Calculated properties

HSE06 run on Ir4SnP11 (P1), far pair (remark: doubtful: it includes the strain energy of another functional's geometry) finished: pair interaction energy E_int (negative values indicate attraction) = -0.143 eV